First-principles data

A defect pair of a Si dopant on a Hf site and a missing O atom in monoclinic HfO2 (charge -1, spin 1/2, on the O site with 3 Hf at a mean 2.08 Å, about C1 symmetry, nucleus: Hf with 7 O at 2.03 to 2.25 Å, 3.41 Å from the atom with the most spin) was studied in HSE06 (remark: the isotropic part lacks core polarization), where its smallest-magnitude principal value of the ¹⁷⁷Hf hyperfine tensor equals 16.3 MHz, its intermediate-magnitude principal value of the ¹⁷⁷Hf hyperfine tensor equals 16.9 MHz and its largest-magnitude principal value of the ¹⁷⁷Hf hyperfine tensor equals 19.1 MHz.